Task: estimate the LDA result for the (001) surface of CoGe in Pnma (6.0 Å film).
Answer: work function 4.58 eV

Task: estimate the LDA result for the (110) surface of Zr2PdAl in P4/mmm (8.5 Å film).
Answer: work function 3.61 eV

Task: estimate the HLE17 result for a (100)-oriented ordered Ta0.5Nb1.5TiC3 surface in C2/m, no. 12 (9.3 Å film).
Answer: work function 4.42 eV

Q: What does rVV10 give for a nanosheet of Ta2CSb2 in R-3m, no. 166 (2 layers) (remark: doubtful)?
A: The work function is 4.47 eV.

Task: estimate the r²SCAN result for the (110) face of iron germanide Fe4Ge in I4/m, no. 87 (13.1 Å film).
Answer: work function 4.19 eV

Q: What does r²SCAN give for the (110) face of molybdenum manganese arsenide MoMnAs in F-43m, no. 216 (5.9 Å film) (remark: doubtful)?
A: The work function is 4.34 eV.

Task: estimate the N12 result for a (11-20)-oriented ordered Mg0.25Zn0.75Rh surface in R-3m, no. 166 (4.2 Å film).
Answer: work function 4.21 eV

Task: estimate the HSE06 result for the (11-20) surface of La2SbSe in R-3m (11.1 Å film).
Answer: work function 2.84 eV